Simulation summary

The (11-1) surface plane of Ag2ZnMnO4 (P2/m) (outermost layer O, subsurface O and Ag2ZnMn) was studied in r2SCAN+U, where its surface energy γ equals 0.81 J m⁻².
The (111) surface plane of Pd3In (Pm-3m) (outermost layer Pd3In, subsurface Pd3In) was studied in DFT (r2SCAN), where its surface energy γ equals 1.22 J m⁻².
Within DFT (r2SCAN), the (100) surface plane of Ag4SiO4 (P4_2/n) (outermost layer Ag (out of AgO), subsurface O (out of AgO), Ag, O, Si, O, Ag, AgO, AgO and Ag) is found to have a surface energy γ of 0.88 J m⁻².
Within DFT (r2SCAN), the (011) surface plane of CaAl2Se2S2 (Cccm) (outermost layer SeS, subsurface Al) is found to have a surface energy γ of 0.21 J m⁻².
The (110) surface plane of AuIn2 (Fm-3m) (outermost layer a half-occupied layer of AuIn2, subsurface AuIn2) was studied in DFT (r2SCAN), where its surface energy γ equals 0.71 J m⁻².
The (001) surface plane of Mg4NiPt3 (I4/mmm) (outermost layer a half-occupied layer of Pt, subsurface 2 Mg) was studied in DFT (r2SCAN), where its surface energy γ equals 1.81 J m⁻².
The (001) surface plane of C9H11Cd2NO13 (P-1) (outermost layer a half-occupied layer of H, subsurface H2O) was studied in r2SCAN+rVV10, where its surface energy γ equals 0.42 J m⁻².
The (111) surface plane of SrZrF6 (Cmme) (outermost layer F, subsurface F and ZrF) was studied in DFT (r2SCAN), where its surface energy γ equals 0.57 J m⁻².